Relaxed structures from a DFT study of these cases:
- an N vacancy with added 2 H near the interface of Al2SiO5 on GaN(0001)
- an N vacancy near the interface of Al2SiO5 on GaN(0001)

They can include metastable forms and reference structures, such as a clean host or a free molecule. Learned potentials proposed many of the starting structures, and made any amorphous part.

A periodic cell (Al30Ga75H6N74O76Si15, charge -1), relaxed in r2SCAN:
276
Lattice="11.4785 0 0 -0.4415 11.47 0 0.5053 -0.5656 23.5528" pbc="T T T"
N 3.591 0.927 0.023
N 7.238 8.608 0.045
N 1 10.14 0.034
N 0.47 1.666 0.053
N 2.7 3.969 0.079
N 8.075 5.557 0.074
N 10.286 7.851 0.062
N 9.382 10.874 0.074
Ga 8.462 0.73 0.506
Ga 5.386 1.5 0.499
Ga 7.573 3.736 0.549
Ga 3.641 7.54 0.545
Ga 10.688 3.009 0.642
Ga 4.512 4.523 0.582
Ga 1.419 5.302 0.625
Ga 9.877 6.008 0.61
Ga 6.696 6.83 0.631
Ga 5.849 9.835 0.574
Ga 2.822 10.558 0.594
Ga 2.247 2.196 0.683
Ga 0.589 8.336 0.659
Ga 8.937 9.084 0.725
Ga -0.329 11.38 0.714
N 8.466 0.69 2.481
N 5.394 1.449 2.473
N 7.592 3.743 2.511
N 4.513 4.505 2.545
N 3.617 7.569 2.534
N 5.842 9.885 2.534
N 2.756 10.62 2.549
N 2.289 2.196 2.602
N 10.683 2.985 2.58
N 1.424 5.303 2.569
N 9.821 6.042 2.563
N 6.72 6.814 2.583
N 0.561 8.338 2.588
N 8.942 9.101 2.637
N -0.348 11.375 2.625
Ga 6.708 0.192 3.184
Ga 3.642 0.927 3.197
Ga 0.52 1.701 3.235
Ga 8.905 2.471 3.175
Ga 5.828 3.229 3.17
Ga 2.75 4.006 3.183
Ga 11.14 4.77 3.209
Ga 8.041 5.527 3.186
Ga 4.943 6.294 3.183
Ga 1.884 7.067 3.235
Ga 10.271 7.818 3.233
Ga 7.151 8.598 3.216
Ga 4.074 9.348 3.196
Ga 1.006 10.12 3.246
Ga 9.348 10.898 3.228
N 6.705 0.188 5.142
N 3.619 0.939 5.141
N 8.911 2.465 5.123
N 5.821 3.226 5.123
N 2.741 4.007 5.125
N 11.138 4.76 5.147
N 8.037 5.522 5.139
N 4.939 6.3 5.138
N 0.516 1.692 5.164
N 1.869 7.068 5.172
N 10.259 7.828 5.173
N 7.146 8.599 5.163
N 4.059 9.366 5.156
N 0.991 10.125 5.188
N 9.356 10.888 5.165
Ga 11.568 -0.09 5.831
Ga 8.476 0.69 5.797
Ga 5.364 1.455 5.812
Ga 2.29 2.224 5.771
Ga 10.678 2.976 5.78
Ga 7.583 3.732 5.775
Ga 4.504 4.511 5.775
Ga 1.428 5.276 5.788
Ga 9.811 6.032 5.776
Ga 6.703 6.803 5.778
Ga 3.636 7.582 5.815
Ga 0.552 8.341 5.827
Ga 8.917 9.1 5.805
Ga 5.817 9.871 5.812
Ga 2.749 10.648 5.864
N 8.493 0.681 7.735
N 2.241 2.257 7.683
N 10.673 2.976 7.72
N 7.58 3.721 7.724
N 4.501 4.509 7.721
N 1.423 5.285 7.724
N 9.818 6.024 7.712
N 6.7 6.799 7.723
N 11.562 -0.108 7.782
N 5.335 1.452 7.756
N 3.638 7.585 7.76
N 0.556 8.338 7.764
N 8.918 9.088 7.754
N 5.809 9.869 7.763
N 2.737 10.669 7.828
Ga 11.149 4.749 8.349
Ga 8.039 5.521 8.308
Ga 6.704 0.205 8.352
Ga 0.51 1.695 8.371
Ga 8.926 2.466 8.375
Ga 5.801 3.223 8.386
Ga 2.736 4.006 8.374
Ga 4.936 6.281 8.399
Ga 1.882 7.051 8.395
Ga 10.263 7.81 8.358
Ga 7.14 8.584 8.382
Ga 9.352 10.862 8.434
Ga 4.038 9.368 8.473
Ga 0.988 10.115 8.484
Ga 3.534 1.033 8.562
N 8.064 5.518 10.232
N 6.813 0.2 10.257
N 0.505 1.656 10.328
N 8.965 2.479 10.331
N 5.819 3.205 10.338
N 2.75 3.97 10.326
N 11.176 4.726 10.298
N 4.95 6.227 10.349
N 1.9 7.001 10.327
N 10.269 7.753 10.29
N 7.134 8.558 10.325
N 4.058 9.298 10.432
N 0.943 10.02 10.439
N 9.355 10.823 10.413
Ga 2.415 2.021 10.705
Ga 9.827 5.987 10.844
Ga 7.604 3.767 10.859
Ga 6.718 6.758 10.889
Ga 0.545 8.23 10.924
Ga 5.845 9.897 10.928
Ga 11.569 -0.12 11.026
Ga 8.518 0.693 10.972
Ga 10.733 2.969 10.962
Ga 4.489 4.466 11.027
Ga 1.457 5.232 10.957
Ga 8.916 8.996 11.008
Ga 5.546 1.396 11.064
Ga 3.648 7.475 11.114
H 4.381 0.406 11.375
Ga 2.752 10.377 11.431
H 2.479 0.28 11.744
H 9.034 8.633 12.492
O 2.345 2.243 12.644
O 6.075 10.459 12.614
O 7.689 3.855 12.706
O 9.839 5.691 12.706
O 6.864 6.396 12.678
O 0.959 8.165 12.749
O 11.203 0.356 12.89
O 8.486 1.11 12.851
O 5.647 1.919 12.897
O 11.137 3.138 12.87
O 4.235 4.159 12.904
O 1.204 5.431 12.861
O 3.602 6.953 12.873
O 3.421 9.813 13.105
Al 0.764 1.796 13.416
Al 3.958 2.213 13.538
Al 7.282 2.305 13.461
Al 11.166 4.808 13.483
Al 8.241 5.458 13.502
Al 2.174 6.627 13.779
Al 9.637 0.184 13.882
O 8.201 10.123 14.019
Si 6.507 10.116 14.093
Si 0.576 8.806 14.184
Al 6.363 7.035 14.271
O 3.59 0.723 14.366
Si 4.299 4.743 14.431
Si 2.949 10.62 14.393
O 10.522 8.848 14.516
O 1.342 10.197 14.481
O 8.144 7.034 14.62
O 6.002 8.664 14.568
Al 8.847 8.635 14.843
O 8.786 4.501 14.884
O 5.568 5.595 14.865
O 0.936 1.76 15.102
O 7.316 2.361 15.144
O 4.096 3.204 15.108
O 2.97 5.483 15.105
O 1.2 7.529 15.078
O 6.533 -0.293 15.207
O 11.226 5.247 15.269
O 9.897 0.707 15.491
O 3.588 10.269 15.918
Si 9.798 4.763 16.034
Al 0.124 6.77 16.42
O 8.61 9.214 16.425
Al 1.073 0.835 16.492
Si 6.735 2.432 16.587
Al 5.63 -0.364 16.667
Al 3.659 2.449 16.748
O 5.343 1.543 16.816
O 10.135 3.372 16.861
O 0.783 10.611 16.909
Al 9.522 1.354 17.001
O 1.8 3.536 17.004
Al 2.8 5.074 16.957
O 9.727 6.12 16.965
O 2.722 1.006 17.209
O 6.662 3.892 17.221
O 1.482 6.204 17.421
O 11.187 8.167 17.395
Al 2.672 10.677 17.421
O 7.81 1.588 17.557
Al 0.262 3.249 17.721
O 4.056 3.927 17.725
O 3.907 6.64 17.692
O 6.726 6.797 17.734
Si 8.157 9.7 17.839
O 6.543 10.136 17.785
O 11.345 1.4 17.87
Si 0.411 9.439 17.981
O 9.395 -0.286 18.228
Al 8.452 6.745 18.22
O 2.045 9.081 18.215
O 4.225 10.867 18.258
Al 2.426 7.347 18.45
Si 5.335 6.92 18.524
Al 5.605 4.104 18.584
O 8.464 8.448 18.835
Al 10.777 0.159 19.243
O 11.331 4.11 19.179
Al 5.451 10.085 19.235
O 11.254 10.193 19.226
O 8.834 5.316 19.27
O 4.976 8.323 19.282
Al 7.556 1.73 19.399
O 9.179 2.55 19.458
O 5.399 5.6 19.547
O 6.213 2.825 19.63
Si 9.768 4.097 19.667
O 7.11 0.084 19.982
O 2.072 6.968 20.049
O 10.694 0.907 20.898
O 5.358 10.031 21.095
O 1.757 -0.367 21.295
O 7.672 1.987 21.345
O 1.426 2.568 21.298
O 10.123 3.825 21.297
O 2.334 4.73 21.301
O 9.393 7.299 21.301
O 6.36 7.5 21.344
O 4.615 2.616 21.403
O 0.238 8.651 21.45
O 2.935 9.049 21.356
O 8.05 9.853 21.35
Al 9.445 2.148 21.537
Si 6.245 2.939 21.514
O 6.702 4.483 21.495
Al 5.674 5.879 21.506
O 0.289 6.029 21.466
Si 2.425 6.359 21.493
O 4.058 6.684 21.495
Al 4.614 8.441 21.53
Si 6.766 10.802 21.492
Al 0.467 4.237 21.561
Al 7.937 8.136 21.699
Al 0.839 0.993 21.755
Al 3.057 3.209 21.788
Si 1.527 9.595 21.813
Si 10.879 7.319 21.86
H 4.049 0.358 22.555
H 8.54 5.005 22.607
H 9.885 10.232 22.608
N 7.185 -0.337 23.259
N 9.469 1.935 23.428
N 6.315 2.696 23.412
N 2.319 6.529 23.365
N 11.696 4.174 23.503
N 5.477 5.722 23.525
N 4.634 8.741 23.493

A periodic cell (Al30Ga75H6N74O76Si15, net moment 1 μB), relaxed in r2SCAN:
276
Lattice="11.4785 0 0 -0.4415 11.47 0 0.5053 -0.5656 23.5528" pbc="T T T"
N 3.609 0.927 0.032
N 7.259 8.614 0.043
N 1.018 10.139 0.041
N 0.489 1.665 0.058
N 2.716 3.966 0.088
N 8.097 5.56 0.075
N 10.303 7.85 0.067
N 9.405 10.875 0.078
Ga 8.483 0.728 0.502
Ga 5.406 1.501 0.5
Ga 7.593 3.741 0.547
Ga 3.66 7.539 0.547
Ga 10.707 3.005 0.649
Ga 4.528 4.523 0.581
Ga 1.436 5.298 0.633
Ga 9.898 6.01 0.615
Ga 6.718 6.833 0.626
Ga 5.868 9.835 0.567
Ga 2.84 10.557 0.594
Ga 2.264 2.195 0.69
Ga 0.605 8.336 0.661
Ga 8.958 9.085 0.726
Ga -0.307 11.381 0.72
N 8.501 0.692 2.481
N 5.423 1.452 2.48
N 7.626 3.749 2.512
N 4.533 4.51 2.549
N 3.639 7.569 2.542
N 5.87 9.883 2.531
N 2.316 2.198 2.615
N 10.715 2.985 2.593
N 1.449 5.305 2.582
N 9.852 6.047 2.572
N 6.747 6.817 2.583
N 0.588 8.341 2.595
N 8.972 9.105 2.643
N 2.783 10.623 2.557
N -0.317 11.38 2.637
Ga 6.745 0.189 3.163
Ga 3.67 0.93 3.194
Ga 0.55 1.704 3.249
Ga 8.935 2.474 3.172
Ga 5.86 3.242 3.151
Ga 2.774 4.008 3.188
Ga 11.167 4.773 3.217
Ga 8.072 5.534 3.182
Ga 4.97 6.298 3.177
Ga 1.908 7.07 3.242
Ga 10.301 7.823 3.239
Ga 7.181 8.599 3.21
Ga 4.103 9.348 3.186
Ga 1.033 10.121 3.246
Ga 9.38 10.901 3.23
N 6.759 0.18 5.122
N 8.952 2.471 5.128
N 5.865 3.252 5.105
N 2.768 4.007 5.143
N 8.077 5.537 5.14
N 4.971 6.305 5.138
N 3.662 0.943 5.155
N 0.56 1.698 5.193
N 11.171 4.767 5.162
N 1.896 7.074 5.189
N 10.301 7.839 5.187
N 7.185 8.602 5.163
N 4.096 9.363 5.154
N 1.026 10.131 5.197
N 9.403 10.894 5.176
Ga 5.44 1.47 5.737
Ga 0.131 -0.086 5.846
Ga 8.52 0.695 5.789
Ga 2.331 2.229 5.785
Ga 10.714 2.985 5.79
Ga 7.628 3.748 5.759
Ga 4.535 4.52 5.765
Ga 1.456 5.283 5.801
Ga 9.847 6.045 5.781
Ga 6.736 6.809 5.772
Ga 3.669 7.581 5.812
Ga 0.587 8.355 5.846
Ga 8.953 9.106 5.803
Ga 5.856 9.871 5.796
Ga 2.788 10.634 5.835
N 8.541 0.689 7.736
N 5.452 1.482 7.665
N 2.317 2.235 7.75
N 10.723 2.983 7.739
N 7.633 3.744 7.712
N 4.524 4.518 7.717
N 1.455 5.288 7.747
N 9.859 6.046 7.723
N 6.729 6.805 7.723
N 11.611 -0.097 7.814
N 3.668 7.584 7.762
N 0.602 8.378 7.802
N 8.955 9.098 7.758
N 5.847 9.869 7.753
N 2.788 10.656 7.826
Ga 6.758 0.196 8.322
Ga 3.691 0.999 8.322
Ga 5.854 3.26 8.34
Ga 8.078 5.542 8.307
Ga 0.545 1.701 8.408
Ga 8.961 2.478 8.37
Ga 2.772 4.022 8.402
Ga 11.175 4.764 8.368
Ga 4.966 6.285 8.399
Ga 1.912 7.064 8.408
Ga 10.303 7.83 8.37
Ga 7.179 8.585 8.375
Ga 9.389 10.868 8.434
Ga 4.092 9.347 8.472
Ga 1.039 10.152 8.53
H 4.268 0.991 9.908
N 6.814 0.176 10.245
N 8.087 5.541 10.234
N 8.945 2.49 10.33
N 5.83 3.252 10.29
N 11.174 4.751 10.322
N 1.909 7.046 10.341
N 10.316 7.798 10.305
N 7.168 8.555 10.322
N 0.446 1.685 10.369
N 2.744 4.019 10.363
N 4.963 6.228 10.352
N 4.1 9.271 10.43
N 9.358 10.835 10.413
N 1.024 10.138 10.551
Ga 7.606 3.794 10.848
Ga 5.546 1.429 10.895
Ga 2.244 2.19 10.874
Ga 9.837 6.032 10.865
Ga 6.73 6.763 10.891
Ga 5.88 9.869 10.925
Ga 8.511 0.702 10.963
Ga 10.679 3.011 10.997
Ga 1.438 5.294 10.986
Ga 0.581 8.294 10.963
Ga 8.937 9.007 11.017
Ga 11.528 -0.085 11.08
Ga 4.505 4.48 11.052
Ga 3.666 7.465 11.129
Ga 2.845 10.369 11.431
H 3.42 0.474 11.537
H 9.059 8.659 12.5
O 5.963 10.425 12.622
O 5.468 1.794 12.733
O 7.573 3.817 12.697
O 9.774 5.681 12.714
O 6.818 6.374 12.675
O 8.364 1.075 12.832
O 2.17 2.209 12.766
O 0.921 8.136 12.782
O 11.091 0.357 12.929
O 11.035 3.148 12.91
O 4.184 4.097 12.91
O 1.16 5.426 12.882
O 3.574 6.915 12.877
O 3.321 9.784 13.13
Al 7.114 2.247 13.392
Al 0.591 1.793 13.53
Al 3.841 2.166 13.55
Al 11.109 4.823 13.506
Al 8.173 5.415 13.515
Al 2.148 6.614 13.806
Al 9.499 0.159 13.894
O 8.109 10.073 14.012
Si 6.413 10.072 14.098
Si 0.516 8.771 14.214
Al 6.3 6.998 14.275
O 3.502 0.687 14.391
Si 4.256 4.69 14.443
Si 2.864 10.586 14.432
O 10.458 8.78 14.529
O 1.253 10.181 14.502
O 8.075 7 14.635
O 5.911 8.621 14.571
O 5.538 5.534 14.85
O 8.754 4.453 14.877
Al 8.782 8.599 14.863
O 7.072 2.372 15.064
O 4.032 3.156 15.113
O 2.944 5.46 15.115
O 1.167 7.509 15.106
O 6.446 -0.323 15.2
O 0.801 1.74 15.203
O 11.185 5.233 15.286
O 9.737 0.729 15.475
O 3.519 10.233 15.941
Si 9.75 4.741 16.04
O 8.576 9.222 16.428
Al 0.086 6.745 16.451
Al 1.044 0.795 16.561
Si 6.657 2.425 16.567
Al 5.581 -0.375 16.688
Al 3.596 2.44 16.79
O 5.281 1.525 16.85
O 10.104 3.348 16.854
O 0.744 10.57 16.941
Al 9.486 1.363 17.014
O 1.801 3.509 17.008
Al 2.786 5.067 16.98
O 9.677 6.101 16.963
O 6.626 3.885 17.205
O 2.685 0.976 17.252
O 1.457 6.181 17.441
O 11.146 8.133 17.434
O 7.762 1.593 17.516
Al 2.631 10.641 17.462
Al 0.241 3.227 17.698
O 4.037 3.925 17.741
O 3.883 6.635 17.708
O 6.698 6.786 17.737
Si 8.12 9.7 17.845
O 6.506 10.134 17.785
O 11.309 1.378 17.885
Si 0.365 9.407 18.023
O 9.352 -0.283 18.236
Al 8.421 6.734 18.236
O 2.001 9.057 18.259
O 4.188 10.839 18.277
Si 5.314 6.915 18.538
Al 2.399 7.327 18.473
Al 5.595 4.104 18.587
O 8.426 8.444 18.838
O 11.315 4.105 19.142
Al 5.432 10.081 19.25
Al 10.733 0.147 19.262
O 8.818 5.303 19.279
O 4.965 8.316 19.305
O 11.197 10.173 19.253
Al 7.543 1.727 19.379
O 9.17 2.535 19.425
O 6.214 2.83 19.634
O 5.39 5.594 19.558
Si 9.763 4.083 19.654
O 7.092 0.086 19.975
O 2.075 6.954 20.078
O 10.689 0.902 20.91
O 5.366 10.031 21.108
O 1.759 -0.375 21.294
O 7.68 1.978 21.341
O 1.431 2.564 21.303
O 10.132 3.801 21.281
O 2.343 4.723 21.319
O 9.405 7.312 21.299
O 6.376 7.499 21.348
O 8.06 9.868 21.343
O 4.627 2.608 21.415
O 2.951 9.047 21.364
Al 9.448 2.137 21.546
Si 6.257 2.937 21.514
O 6.717 4.479 21.501
Al 5.693 5.877 21.511
O 0.271 6.008 21.47
Si 2.45 6.349 21.513
O 4.076 6.678 21.511
Al 4.629 8.436 21.531
O 0.259 8.637 21.457
Si 6.773 10.812 21.489
Al 0.471 4.229 21.575
Al 7.95 8.149 21.692
Al 0.845 0.987 21.756
Al 3.066 3.2 21.795
Si 1.54 9.59 21.817
Si 10.889 7.311 21.861
H 4.066 0.361 22.564
H 8.566 5.011 22.608
H 9.915 10.23 22.612
N 7.201 -0.336 23.262
N 9.486 1.935 23.436
N 6.334 2.697 23.419
N 2.334 6.524 23.376
N 11.711 4.169 23.516
N 5.497 5.722 23.533
N 4.65 8.738 23.499

A periodic cell (Al30Ga75H6N74O76Si15, charge -2, net moment 1 μB), relaxed in r2SCAN:
276
Lattice="11.4785 0 0 -0.4415 11.47 0 0.5053 -0.5656 23.5528" pbc="T T T"
N 3.595 0.927 0.016
N 0.473 1.665 0.049
N 7.241 8.61 0.04
N 1.004 10.14 0.027
N 2.703 3.969 0.075
N 8.079 5.557 0.068
N 10.288 7.85 0.055
N 9.387 10.874 0.068
Ga 8.463 0.727 0.506
Ga 5.391 1.499 0.496
Ga 10.692 3.007 0.645
Ga 7.576 3.736 0.552
Ga 4.514 4.524 0.581
Ga 1.423 5.302 0.627
Ga 9.88 6.008 0.611
Ga 6.7 6.83 0.63
Ga 3.644 7.54 0.55
Ga 5.853 9.839 0.575
Ga 2.826 10.56 0.596
Ga 2.251 2.195 0.684
Ga 0.592 8.336 0.657
Ga 8.94 9.085 0.725
Ga -0.326 11.379 0.714
N 8.471 0.689 2.481
N 5.398 1.45 2.47
N 7.596 3.744 2.511
N 4.516 4.506 2.543
N 3.62 7.568 2.534
N 5.845 9.884 2.534
N 2.759 10.62 2.549
N 2.292 2.196 2.602
N 10.687 2.985 2.581
N 1.427 5.302 2.57
N 9.826 6.042 2.562
N 6.723 6.815 2.581
N 0.564 8.337 2.585
N 8.946 9.1 2.636
N -0.344 11.375 2.625
Ga 6.712 0.193 3.182
Ga 3.646 0.927 3.198
Ga 0.524 1.7 3.24
Ga 8.908 2.47 3.177
Ga 5.832 3.228 3.171
Ga 2.754 4.005 3.186
Ga 11.144 4.77 3.213
Ga 8.045 5.527 3.188
Ga 4.947 6.294 3.186
Ga 1.887 7.067 3.237
Ga 10.275 7.818 3.236
Ga 7.155 8.598 3.219
Ga 4.078 9.348 3.199
Ga 1.01 10.119 3.249
Ga 9.352 10.898 3.231
N 6.711 0.186 5.143
N 3.624 0.937 5.144
N 8.917 2.464 5.127
N 5.827 3.226 5.126
N 2.746 4.005 5.13
N 8.043 5.522 5.143
N 4.944 6.298 5.141
N 0.523 1.69 5.171
N 11.143 4.759 5.153
N 1.873 7.067 5.175
N 10.266 7.827 5.178
N 7.153 8.597 5.167
N 4.063 9.365 5.161
N 0.996 10.123 5.193
N 9.364 10.886 5.17
Ga 11.574 -0.092 5.837
Ga 8.481 0.688 5.797
Ga 5.37 1.453 5.809
Ga 2.297 2.222 5.778
Ga 10.683 2.975 5.784
Ga 7.589 3.731 5.776
Ga 4.509 4.51 5.778
Ga 1.432 5.275 5.791
Ga 9.816 6.033 5.78
Ga 6.708 6.802 5.781
Ga 3.641 7.581 5.817
Ga 0.557 8.341 5.832
Ga 8.923 9.098 5.809
Ga 5.822 9.87 5.813
Ga 2.755 10.646 5.869
N 8.499 0.68 7.74
N 2.249 2.253 7.694
N 10.68 2.975 7.728
N 7.587 3.723 7.729
N 4.504 4.509 7.726
N 1.428 5.284 7.732
N 9.823 6.025 7.72
N 6.704 6.798 7.729
N 11.568 -0.109 7.793
N 5.344 1.453 7.756
N 3.642 7.583 7.764
N 0.562 8.34 7.775
N 8.924 9.087 7.762
N 5.814 9.867 7.767
N 2.742 10.669 7.839
Ga 8.044 5.522 8.311
Ga 6.709 0.203 8.35
Ga 0.517 1.694 8.379
Ga 8.931 2.465 8.375
Ga 5.807 3.225 8.383
Ga 2.74 4.005 8.38
Ga 11.153 4.749 8.353
Ga 4.94 6.28 8.401
Ga 1.887 7.051 8.399
Ga 10.268 7.811 8.365
Ga 7.145 8.583 8.384
Ga 9.356 10.861 8.438
Ga 4.044 9.364 8.475
Ga 0.995 10.116 8.493
Ga 3.549 1.032 8.564
N 8.067 5.518 10.239
N 6.814 0.2 10.257
N 0.508 1.657 10.339
N 8.968 2.479 10.336
N 5.821 3.204 10.336
N 2.751 3.968 10.334
N 11.178 4.726 10.307
N 1.905 7 10.335
N 10.277 7.755 10.302
N 7.139 8.556 10.33
N 4.953 6.224 10.355
N 4.063 9.287 10.436
N 9.356 10.824 10.423
N 0.951 10.024 10.458
Ga 2.42 2.016 10.725
Ga 9.829 5.989 10.847
Ga 7.605 3.765 10.856
Ga 6.719 6.757 10.89
Ga 0.554 8.23 10.933
Ga 5.847 9.896 10.923
Ga 11.567 -0.118 11.033
Ga 8.514 0.694 10.97
Ga 5.522 1.392 11.039
Ga 10.734 2.969 10.964
Ga 4.492 4.462 11.026
Ga 1.459 5.23 10.959
Ga 8.919 8.995 11.013
Ga 3.654 7.472 11.118
H 4.412 0.336 11.368
Ga 2.766 10.388 11.424
H 2.492 0.313 11.708
H 9.027 8.629 12.499
O 6.063 10.447 12.617
O 2.326 2.262 12.671
O 7.675 3.854 12.707
O 9.833 5.692 12.713
O 6.858 6.398 12.684
O 0.968 8.152 12.766
O 11.192 0.362 12.901
O 8.468 1.111 12.853
O 5.619 1.911 12.882
O 11.123 3.14 12.88
O 4.233 4.163 12.909
O 1.203 5.432 12.866
O 3.604 6.957 12.884
O 3.407 9.822 13.11
Al 0.748 1.802 13.428
Al 7.254 2.301 13.448
Al 3.943 2.222 13.544
Al 11.165 4.811 13.481
Al 8.232 5.455 13.501
Al 2.164 6.642 13.774
Al 9.621 0.192 13.883
O 8.191 10.128 14.02
Si 6.497 10.115 14.095
Si 0.572 8.807 14.192
Al 6.359 7.036 14.275
O 3.576 0.731 14.377
Si 4.29 4.752 14.432
Si 2.938 10.628 14.397
O 10.516 8.852 14.511
O 1.331 10.204 14.484
O 8.14 7.037 14.624
O 5.999 8.665 14.583
Al 8.841 8.639 14.838
O 8.765 4.505 14.892
O 5.56 5.601 14.873
O 0.916 1.758 15.115
O 7.28 2.367 15.131
O 4.086 3.213 15.113
O 2.962 5.492 15.107
O 1.192 7.533 15.092
O 6.519 -0.289 15.204
O 11.218 5.245 15.268
O 9.873 0.714 15.493
O 3.577 10.27 15.92
Si 9.789 4.762 16.03
Al 0.118 6.765 16.428
O 8.615 9.225 16.419
Al 1.063 0.822 16.496
Si 6.715 2.434 16.581
Al 5.621 -0.358 16.668
O 5.324 1.545 16.814
Al 3.636 2.455 16.751
O 10.131 3.364 16.843
O 0.777 10.6 16.91
Al 9.512 1.367 17.004
O 1.806 3.533 16.991
Al 2.802 5.079 16.956
O 9.725 6.118 16.964
O 2.71 1.002 17.215
O 6.649 3.893 17.214
O 1.479 6.2 17.425
O 11.18 8.16 17.405
Al 2.666 10.674 17.426
O 7.793 1.586 17.543
Al 0.262 3.243 17.701
O 4.047 3.928 17.732
O 3.904 6.637 17.684
O 6.727 6.794 17.722
Si 8.153 9.704 17.833
O 6.539 10.138 17.776
O 11.343 1.397 17.865
Si 0.404 9.433 17.988
O 9.386 -0.281 18.227
Al 8.449 6.743 18.22
O 2.04 9.078 18.22
O 4.22 10.867 18.258
Si 5.336 6.918 18.513
Al 2.427 7.344 18.453
Al 5.599 4.103 18.584
O 8.46 8.448 18.823
O 11.328 4.114 19.147
Al 10.769 0.162 19.242
Al 5.45 10.084 19.231
O 11.242 10.193 19.225
O 8.832 5.31 19.263
O 4.977 8.324 19.259
Al 7.558 1.733 19.393
O 9.184 2.546 19.417
O 5.401 5.603 19.537
O 6.213 2.824 19.622
Si 9.772 4.089 19.649
O 7.103 0.088 19.973
O 2.071 6.963 20.05
O 10.695 0.909 20.892
O 5.36 10.026 21.084
O 1.754 -0.37 21.284
O 7.685 2 21.327
O 1.428 2.568 21.291
O 10.13 3.812 21.276
O 2.334 4.73 21.297
O 9.393 7.308 21.289
O 6.362 7.503 21.334
O 2.939 9.051 21.345
O 8.048 9.853 21.332
O 4.617 2.625 21.392
O 0.245 8.644 21.441
Al 9.452 2.142 21.548
Si 6.249 2.943 21.512
O 6.706 4.487 21.483
Al 5.679 5.883 21.509
O 0.272 6.02 21.452
Si 2.434 6.358 21.493
O 4.064 6.686 21.484
Al 4.616 8.444 21.541
Si 6.767 10.805 21.484
Al 0.468 4.236 21.569
Al 7.937 8.14 21.699
Al 0.842 0.993 21.753
Al 3.058 3.209 21.787
Si 1.529 9.594 21.809
Si 10.878 7.316 21.854
H 4.052 0.358 22.548
H 8.543 5.005 22.601
H 9.892 10.232 22.601
N 7.186 -0.334 23.245
N 9.474 1.935 23.428
N 6.319 2.697 23.401
N 2.32 6.53 23.354
N 11.699 4.172 23.501
N 5.48 5.724 23.518
N 4.636 8.739 23.49
